{"formula": "H-covered Si(001)-2×1", "case": "reaction GeH4(g) + H* → GeH3* + H2(g) (exchange with a surface group; the molecule's Ge atom gives one of its own H atoms to the leaving group, and takes the surface's) at a surface Si atom, 2.36 nm² cell", "xc": "rev-vdW-DF2//r2SCAN+rVV10", "remark": "not checked against measurements", "adsorption energy prior to reaction, negative for binding [eV]": -0.19, "ΔE_rxn from the separated reactants to the separated products [eV]": -0.34, "E(adsorbed products) − E(separated reactants), before desorption [eV]": -0.38, "energy cost of desorbing the gaseous product from the surface [eV]": 0.04}